Calculated properties

1. intermetallic TiNbMoCo (Imm2, #44): HSE06 theoretical electronic band gap 0.00 eV
2. titanium cobalt germanide TiCo₆Ge₆ (P6/mmm, #191), -2.25% strain applied along the [0001] axis: optB88-vdW DOS within ~0.4 eV of EF 0.726 states/eV per atom
3. MoAl2 (I4/mmm): HISS lowest optical phonon frequency at Γ (imaginary shown as negative) 234.2 cm^-1
4. magnesium copper aluminum sulfide Mg₂CuAlS₄ (I-42m, #121): HSE06 theoretical electronic band gap 3.52 eV
5. lithium silver chromium oxide LiAgCrO₄ (I-4, #82), +1.2% strain applied along the [001] axis: PBEsol strong-absorption onset (α = 10 μm⁻¹) 1.833 eV, R at 589 nm 31.33 %, real part of the complex refractive index at 589 nm 3.085, k at 589 nm 1.133, real part of the complex refractive index at 193 nm 1.751, k at 193 nm 1.012
6. As₃N₃Nb₄Ta₂ (Cm, #8): r2SCAN mean distance between the nitrogen site and the 6 closest atoms 2.333 Å
7. C₂₀H₂₀F₆O₄PS₁₂ (P-1, #2), external pressure of 6 GPa: rVV10 lowest optical phonon frequency at Γ (imaginary shown as negative) 51.25 cm^-1
8. IrCu11 (P-62m), -1.5% biaxial strain in the (11-20) plane: PBEsol volume 11.5 Å3/atom
9. D019 MoCo3 (P63/mmc), +0.5% biaxial strain in the (0001) plane: LDA magnetic moment per atom 0.02 μ_B/atom
10. C₇H₇ClN₂O (P-1, #2): RS-DDH theoretical minimum direct energy gap 5.131 eV
11. intermetallic Co₅Ni (Cmmm, #65): PBEsol volume 10.4 Å3/atom
12. iron iridium palladium germanide Fe₄IrPdGe₂ (P-4m2, #115): HSE06 (remark: doubtful: it relaxed to a cell whose proportions differ from the given one's by over 8%) DOS within ~0.2 eV of EF 0.313 states/eV per atom, near-EF spin polarization -7.86 %, largest local spin magnetic moment μ_spin 3.246 μB
13. Mg2CrN3 (C2/c), on the lattice of Mg2WN3: PBEsol theoretical electronic band gap 0.00 eV
14. intermetallic Sc₃Cu₄ (I4/mmm, #139): PBEsol DOS within ~0.2 eV of EF 0.730 states/eV per atom, near-EF spin polarization 35.31 %, G_VRH 39.62 GPa, Young's modulus (Voigt–Reuss–Hill average) 104.0 GPa, elastic modulus C11 126.0 GPa, elastic modulus C12 86.61 GPa
15. O₃Sb₂ (P6₃mc, #186): MS-B86bl theoretical electronic band gap 1.02 eV; vs experiment: O3Sb2 (senarmontite, Fd-3m): band gap = 4.2 eV
16. Rb3KCu2Sb2 (Pm), -3.6% uniaxial strain along [100], other dimensions held: DD-RSH-CAM theoretical electronic band gap 2.10 eV